* (010)-oriented NiSi (Pnma axes, b shortest) with 7.1 sulfur atoms per square nanometer adsorbed on its previously bare surface, surface area of 1.13 nm² per cell: r2SCAN+rVV10 (remark: a rebuilt layer, which a real surface needn't reach; from a provisional projection; the starting surface has a lower form) initial-state average ICOHP of the back bonds to Si left unbroken, for surface Ni that gains 1 added S neighbours -2.10 eV, final-state average ICOHP of the unbroken back bonds to Si of surface Ni atoms having 1 added S neighbors -1.98 eV